Simulation summary

MoOF₄* → MoF₄* + O* on Mo(110) precovered with 3.6 C₂H₅/nm², surface cell area 1.12 nm² by rev-vdW-DF2 → r(Mo···O) of the scissile bond in the transition structure 2.43 Å, imaginary frequency of the transition state (magnitude, rigid slab) 143 cm-1, net charge on the adsorbate at the saddle point (Bader partitioning) -2.23 e, ZPE correction to Ea,fwd -0.02 eV